Calculated properties

Formula, Symmetry, Theory, Calculated E_g (direct) [eV]
ZrPtSSe3, "Pm, monoclinic", sX-LDA, 0.787